First-principles data

amorphous indium gallium zinc oxide with an atomic ratio of In:Ga:Zn = 1:3:6, In atom (neighbours O at 2.17, 2.17, 2.18, 2.19, 2.25 and 2.25 Å; nearest metal Zn at 2.98 Å; 4.71 Å from the defect) at an O vacancy (charge +1; the missing O was bonded to 4 Zn; nearest metals Zn at 1.9 Å, Zn at 2.0 Å, Zn at 2.3 Å, Zn at 2.5 Å and Zn at 2.6 Å)
functional: LAK on r2SCAN geometries
remark: a learned potential made the glass; it may ionize in a larger cell; this form is never the stable one in HSE06
s-projected atomic spin population (PAW sphere): 0.004 electrons
p contribution to the atom's net spin in its projector augmented-wave (PAW) sphere: 0.000 electrons
d-orbital spin population in the atom's PAW sphere: 0.000 electrons

amorphous indium gallium zinc oxide with an atomic ratio of In:Ga:Zn = 2:1:2, In atom (neighbours O at 2.05, 2.07, 2.16 and 2.23 Å; nearest metal Zn at 2.98 Å; 2.13 Å from the defect) with the most spin in its sphere at an O vacancy (charge +1; the missing O was bonded to 1 In, 1 Ga and 1 Zn; nearest metals In at 2.1 Å, Zn at 2.2 Å, Ga at 2.5 Å, Zn at 3.4 Å and Zn at 3.5 Å)
functional: LAK on r2SCAN geometries
remark: a learned potential made the glass; it may ionize in a larger cell; this form is never the stable one in HSE06
s-projected atomic spin population (PAW sphere): 0.102 electrons
p contribution to the atom's net spin in its projector augmented-wave (PAW) sphere: 0.084 electrons
d-orbital spin population in the atom's PAW sphere: 0.002 electrons